[BEEF-vdW] ordered Ga0.2Al0.8P (I-4): volume = 20.9 Å³/atom